| Compound | Symmetry | Case | Functional | Remark | Substitution energy E_sub [eV] |
|---|---|---|---|---|---|
| PtSiSr | P213 | K_Sr defect, substitution level 1/8 | PET-OMat-S (machine-learned potential) | - | 1.5 |
| ordered Sn0.2Si0.8C | P3m1 | Ga_Si defect (site 1 of 4), substitution level 1/16 | PBE+D3 | doubtful: it includes the strain energy of another functional's geometry | 1.9 |
| AgInTe2 | R-3m | Mg_In defect, substitution level 1/7 | DFT-r2SCAN | - | -0.7 |
| Ga5Pd | I4/mcm | Ni_Pd defect, substitution level 1/4 | DFT-PBEsol | doubtful | 0.5 |
| rock-salt CaSe | Fm-3m | Cu_Ca defect, substitution level 1/16 | vdW-DF-cx | doubtful: it includes the strain energy of another functional's geometry | 5.6 |
| Au5Sn | R32 | As_Sn defect, substitution level 1/4 | PET-OMat-S (machine-learned potential) | - | 1.0 |
| chalcopyrite-type Sb2SnZn | - | Ge_Sb defect, substitution level 1/16 | MACE-MPA-0 (machine-learned potential) | - | 0.4 |
| cubic AsB | - | Se_As defect, substitution level 1/16 | PET-OMat-S+D3(BJ) (machine-learned potential) | - | 1.0 |